Calculated properties

According to r²SCAN+rVV10, HfPtS2Se2 in Cm, monoclinic has a volume per atom of 22.1 Å3/atom.
According to MS0, Sr3Al2O6 (tristrontium aluminate) in I4/mmm, tetragonal has an average electron effective mass of 0.60 m₀.
According to PET-OMAD-S (machine-learned potential), Pb3Cd2S2Te3 in Cm, monoclinic has a compression modulus of 47 GPa.
According to GGA-PBEsol, BeCd3TeSe3 in R3m, rhombohedral has a volume per atom of 26.3 Å3/atom.
According to SevenNet-l3i5 (machine-learned potential), Co2Cu2Ni3 in R3m has a second-order elastic constant C44 of 58.78 GPa, a Poisson's ratio (Voigt–Reuss–Hill average) of 0.341, a speed of sound (longitudinal, polycrystalline) of 5.801 km s⁻¹, a polycrystalline shear wave velocity of 2.847 km s⁻¹ and an elastic-constant Debye temperature TD of 426.9 K.
According to LDA, PbTaNO2 in P4/mmm, tetragonal has a G_VRH of 118.2 GPa, a VRH-averaged elastic modulus E of 302.3 GPa, a second-order elastic constant C11 of 449.9 GPa, a second-order elastic constant C12 of 121.8 GPa and a second-order elastic constant C13 of 121.0 GPa.
According to r²SCAN+rVV10, CrMo3C2N2 in P3m1, trigonal has an enthalpy of formation of -0.33 eV per atom.
According to GGA-PBEsol, U2Ni2In in P4/mbm, tetragonal has an enthalpy of formation of 0.04 eV per atom.